{"compound": "quartz-type BPO4", "space_group": "P3121", "method": "r²SCAN0", "magnetization M [Bohr magnetons per atom]": 0.00}